First-principles data

intermediate formed during F⁻-induced Ta–O scission of the Ta$_2$O$_5$ model cluster TaO(OH)$_2$-OTaO(OH)$_2$ in water, no further explicit waters, etchant at 1 mol/L, a path on which the metal first binds the new group; at this point: with the bond whole and a new group other than water on the metal; B3LYP-D4/C-PCM; Ta-O distance (bond to the leaving group) 2.028 Å; Ta-F distance (new bond) 1.981 Å; angle between the new bond and the bond to the leaving group 83 degrees
gas-phase reaction of Ta(N(CH$_3$)$_2$)5 with H$_2$O$_2$ to form Ta(N(CH$_3$)$_2$)4(OOH) and HN(CH$_3$)$_2$; ωB97X-D3(BJ); Ta-O distance (new bond in the first product) 2.02 Å; Ta-O Mayer bond order (new bond in the first product) 1.14; Hirshfeld charge on the Ta in the first product 0.71 e; H-N distance (new bond in the second product) 1.01 Å; H-N Mayer bond order (new bond in the second product) 0.98